First-principles data

According to r²SCAN+rVV10, aminobenzene adsorbed on the pristine IrO2(110) surface (molecular adsorbate, areal density 0.83 nm⁻²) (remark: the thin slab distorts) has a shortest adsorbate–surface C–Ir distance of 2.36 Å, a shortest adsorbate–surface N–Ir distance of 2.12 Å, a closest H···O hydrogen-bonding contact, adsorbate N-H as donor of 1.97 Å, a largest change in d(C–N) from the free to the adsorbed molecule of 0.047 Å, a largest change in d(N–H) from the free to the adsorbed molecule of 0.030 Å and a maximum change in C–C bond length upon adsorption of 0.024 Å. According to rev-vdW-DF2, HCO on acac-precovered Ir(111) (3.1 acac/nm²) (1.61 nm² cell, acac: acetylacetonate) (remark: the layer rearranges into a lower form than its reference; the layer has a lower arrangement that the search missed; the search may have missed a lower arrangement of the layer) has a shortest C-Ir distance (adsorbate C, surface Ir) of 1.94 Å, a shortest O-Ir distance (adsorbate O, surface Ir) of 2.16 Å, an intra-adsorbate C–H bond length of 1.11 Å and an intra-adsorbate C–O bond length of 1.27 Å.